- silicon (111) surface, initially bare with a (2×2) adatom and rest-atom structure, with 19.5 × 10¹⁴ F atoms/cm² adsorbed, 1.53 nm² surface cell: r²SCAN+rVV10 (remark: a rebuilt layer, which a real surface needn't reach; from a provisional projection) average ICOHP per intact Si–Si back bond before the surface is modified, for a lifted surface Si that goes on to bind 3 added F -5.29 eV, avg. ICOHP, intact back bonds to Si (modified surface, lifted surface Si bonded to 3 added F) -6.23 eV
- H-saturated 4H-SiC(000-1) (one H on each topmost C) after 4.1 HCl/nm² of adsorption, 0.98 nm² surface cell: r²SCAN+rVV10 (remark: a rebuilt layer, which a real surface needn't reach; from a provisional projection; on the hexagonally stacked one of this polytype's two terraces) ICOHP_avg,before of retained C–Si back bonds for surface C that ends up bonded to 1 added H -7.23 eV, ICOHP_avg,after of retained C–Si back bonds for surface C coordinated by 1 added H -7.37 eV